Simulation summary

At the DFT-HSE06 level, orthorhombic AuSbSe (Pca2_1, #29) shows a computed energy gap of 0.61 eV.
At the r²SCAN+rVV10 level, MnSnTe2 (R-3m) shows a net magnetic moment μ of 0.00 μ_B/atom.
According to DFT-r2SCAN, hexagonal barium iridium niobium oxide Ba3Ir2NbO9 (P6_3/mmc, #194) has an effective mass of electrons of 4.60 mₑ.
At the DFT-r2SCAN level, tetragonal intermetallic MnRh2Ir (I4/mmm, #139) shows a highest spin moment in any atom-centred sphere of 3.73 Bohr magnetons.